Calculated properties

a-Ga-Zn-O (cation ratio Ga:Zn = 1:1), Ga atom (bonded to 4 O and 1 H; to 4 O without the defect; 1.86 Å from the defect) at an O vacancy with one H 2.4 Å away (charge -1; as H on metal; the missing O was bonded to 1 Ga and 2 Zn; the metals nearest to the vacant site are Ga at 1.4 Å, Zn at 1.6 Å, Zn at 1.7 Å, Ga at 3.3 Å and Ga at 3.4 Å) by HSE06 on r2SCAN geometries (remark: such values missed their lab check; a learned potential made the glass; metals trap two of the electrons) -> ⁷¹Ga QCC (C_Q) -22.8 MHz
InGaZnO₄ (amorphous, quench rate = 3 K/ps), O atom (bonded to 1 In, 1 Ga and 1 Zn; 3.56 Å from the defect) at an O vacancy with one H 2.1 Å away (charge -1; as H on metal; the missing O was bonded to 2 In, 1 Ga and 1 Zn; the metals nearest to the vacant site are In at 1.3 Å, In at 2.1 Å, Ga at 2.3 Å, Zn at 2.7 Å and Ga at 3.4 Å) by HSE06 on r2SCAN geometries (remark: such values missed their lab check; a learned potential made the glass; metals trap two of the electrons, and in HSE06 such forms are almost never as stable as charge +1) -> ¹⁷O quadrupolar coupling constant C_Q 5.32 MHz
one Co atom on an otherwise adsorbate-free monoclinic WO₃(001) slab, unreacted with the surface by DFT-PBEsol (remark: the same calculation in r2SCAN+rVV10 missed its lab check; may include a change of the surface itself; an atom lies within the surface) -> −E_ads, relative to the free atom (positive for stable adsorption) 4.44 eV
wurtzite GaN (space group P63mc), Cd on Ga's site next to F on N's site, charge 0, spin 1/2, about C1 symmetry, nucleus: Ga with 4 N at 1.93 to 1.96 Å, 3.12 Å from the atom with the most spin by DD-PBE0 on HSE06 geometries (remark: this charge is never the stable one; the isotropic part lacks core polarization) -> ⁶⁹Ga isotropic hyperfine coupling 84.0 MHz, anisotropic part (A∥ − a_iso)/2 of the ⁶⁹Ga hyperfine interaction 3.49 MHz
amorphous 2:1:1 indium-gallium-zinc oxide, In atom (bonded to 6 O; 3.63 Å from the defect) at interstitial H (charge -1; as a hydroxyl; nearest metals Ga at 2.4 Å, In at 2.5 Å, Ga at 2.7 Å, Zn at 2.7 Å and In at 2.7 Å) by HSE06 on r2SCAN geometries (remark: such values missed their lab check, which had only other elements; a learned potential made the glass; metals trap two of the electrons, and in HSE06 such forms are almost never as stable as charge +1; includes a lasting rearrangement of the glass) -> ¹¹⁵In NQCC (C_Q) 46 MHz
reaction TiCl4* → TiCl3* + Cl* on Al-terminated γ-TiAl(110) precovered with 17.5 Al per nm², simulation cell of 1.37 nm² in the surface plane by rev-vdW-DF2 (remark: this method missed its lab check on clean surfaces' barriers; DFT didn't follow the whole path) -> ETS − EIS, with the adsorbed reactant as initial state 0.21 eV, ETS relative to the gas-phase reactant -0.65 eV, transition-state destabilization relative to the clean surface, both energies referenced to the gas (positive = less stable) 1.22 eV
bare tetragonal SrTiO3(001), SrO-ended, ordered monolayer of the sulfonic acid C4H10O3S (R-SO3H → RSO3* + H*, R = butyl, H* on a surface anion), 2.2 × 10¹⁴ molecules/cm², 2 per cell by r2SCAN+rVV10 on rev-vdW-DF2 geometries (remark: not checked against measurements) -> grafting energy per molecule from the vapour onto the ungrafted surface (favourable when negative) -3.44 eV
interstitial H near the interface of pseudomorphic Al0.5Ga0.5N on GaN(0001), 2.7 Å into the GaN from interface 1, the Ga face, (0001), of GaN against Al0.5Ga0.5N, bonded to 1 N at charge +1, bonded to 3 Ga at charge -1 by hybrid DFT (HSE06) (remark: one site in one model; a metastable level; this method missed its lab check) -> vertical transition level relative to the valence band maximum of GaN, q = 0 → -1 3.08 eV, lattice relaxation energy following the vertical 0 → -1 transition 1.06 eV, vertical transition level relative to the valence band maximum of GaN, q = -1 → 0 1.14 eV, lattice relaxation energy following the vertical -1 → 0 transition 0.88 eV, configuration coordinate displacement ΔQ for the 0/-1 transition 2.2 amu^½ Å